{"compound": "amorphous SiO2 film surface with an areal OH density of 4.1/nm²", "system": "reaction [C2H3O2]* + Mo(NMe2)4 → NMe2* + [C2H3O2]Mo(NMe2)3 (Mo(NMe2)4 = tetrakis(dimethylamido)molybdenum) at a full inhibitor layer of acetic acid (bound by AcOH + OH* → C2H3O2* + H2O; 3.4 per nm²), cell footprint 1.45 nm², gas pressure set to 10 Pa", "method": "transition-state theory on optB88-vdW//r²SCAN+rVV10", "remark": "not checked against measurements; an unconfirmed saddle; one patch of a glass that a learned potential made; the slab has a lower form; with estimated vibrations", "log₁₀ of the net reaction rate per surface site (s⁻¹) at 150 °C, side reactions ignored": -1.5, "log₁₀ of the net reaction rate per surface site (s⁻¹) at 250 °C, side reactions ignored": -2.2, "log₁₀ of the net reaction rate per surface site (s⁻¹) at 350 °C, side reactions ignored": -2.6}
{"compound": "bare Ru(0001) surface", "system": "reaction [C4H11O3P]* + Ru(chd)(CO)3 → [C4H11O3P]Ru(chd)(CO)2* + CO (Ru(chd)(CO)3 = tricarbonyl(1,3-cyclohexadiene)ruthenium) at a full inhibitor layer of butylphosphonic acid (bound by BuPO3H2 → PC4H10O3* + ½ H2; 5.7 per nm²), cell footprint 1.57 nm², gas pressure set to 10 Pa", "method": "transition-state theory on rev-vdW-DF2//r²SCAN+rVV10", "remark": "not checked against measurements; from a constrained structure, not a true saddle; the final products' energy is unknown; the reference layer relaxed to a lower form; with estimated vibrations", "log₁₀ of the net reaction rate per surface site (s⁻¹) at 150 °C, side reactions ignored": -93.2, "log₁₀ of the net reaction rate per surface site (s⁻¹) at 250 °C, side reactions ignored": -76.2, "log₁₀ of the net reaction rate per surface site (s⁻¹) at 350 °C, side reactions ignored": -64.5}
{"compound": "amorphous Al2O3 film surface with an areal OH density of 7.2/nm²", "system": "reaction O-[C4H12NSi]* + WF6 → O-WF5* + [C4H12NSi]F at a full inhibitor layer of bis(dimethylamino)dimethylsilane (bound by SiMe2(NMe2)2 + H* → SiC4H12N* + C2H7N; 1.8 per nm²), less one molecule per cell,, cell footprint 1.11 nm², gas pressure set to 10 Pa", "method": "transition-state theory on r²SCAN+rVV10", "remark": "not checked against measurements; an unconfirmed saddle; one patch of a glass that a learned potential made; other bonds change too; the slab has a lower form; with estimated vibrations", "log₁₀ of the net reaction rate per surface site (s⁻¹) at 250 °C, side reactions ignored": 1.2, "log₁₀ of the net reaction rate per surface site (s⁻¹) at 400 °C, side reactions ignored": 0.6, "log₁₀ of the net reaction rate per surface site (s⁻¹) at 550 °C, side reactions ignored": 0.3}
{"compound": "bare W(110)", "system": "reaction Hf(NMe2)4 → C8H23HfN4* + H* (by C-H scission; Hf(NMe2)4 = tetrakis(dimethylamido)hafnium) at a full inhibitor layer of butanoic acid (bound by nPrCOOH → C4H7O* + O* + ½ H2; 4.0 per nm²), 1.48 nm² cell, gas at 10 Pa", "method": "transition-state theory on rev-vdW-DF2//r²SCAN+rVV10", "remark": "not checked against measurements; a product has no bond to the surface, and might desorb; an unconfirmed saddle; assumes that the H is carried off; with estimated vibrations", "log₁₀ of the net reaction rate per surface site (s⁻¹) at 150 °C, side reactions ignored": -6.5, "log₁₀ of the net reaction rate per surface site (s⁻¹) at 250 °C, side reactions ignored": -6.6, "log₁₀ of the net reaction rate per surface site (s⁻¹) at 350 °C, side reactions ignored": -6.6}
{"compound": "amorphous HfO2 film surface with an areal OH density of 6.7/nm²", "system": "reaction MoCl5 → MoCl4* + Cl* at a full inhibitor layer of acetic acid (bound by AcOH + OH* → C2H3O2* + H2O; 6.7 per nm²), cell footprint 1.19 nm², gas pressure set to 10 Pa", "method": "transition-state theory on HSE06-D3(BJ)//r²SCAN+rVV10", "remark": "not checked against measurements; from a constrained structure, not a true saddle; one patch of a glass that a learned potential made; the final products' energy is unknown; with estimated vibrations", "log₁₀ of the net reaction rate per surface site (s⁻¹) at 250 °C, side reactions ignored": -40.5, "log₁₀ of the net reaction rate per surface site (s⁻¹) at 400 °C, side reactions ignored": -31.9, "log₁₀ of the net reaction rate per surface site (s⁻¹) at 550 °C, side reactions ignored": -26.4}
{"compound": "β-Si3N4(0001) with 6.0 OH and 6.0 NH per nm²", "system": "reaction O-H* + Ru(EtCp)2 → O-Ru(EtCp)* + EtCpH (Ru(EtCp)2 = bis(ethylcyclopentadienyl)ruthenium) at a full inhibitor layer of (dimethylamino)trimethylsilane (bound by SiMe3(NMe2) + H* → SiC3H9* + C2H7N; 2.0 per nm²), less one molecule per cell,, 1.50 nm² cell, gas at 10 Pa", "method": "transition-state theory on ωB97M-V//r²SCAN+rVV10", "remark": "not checked against measurements; from a constrained structure, not a true saddle; the slab has a lower form; with estimated vibrations", "log₁₀ of the net reaction rate per surface site (s⁻¹) at 150 °C, side reactions ignored": -16.8, "log₁₀ of the net reaction rate per surface site (s⁻¹) at 250 °C, side reactions ignored": -12.6, "log₁₀ of the net reaction rate per surface site (s⁻¹) at 350 °C, side reactions ignored": -9.7}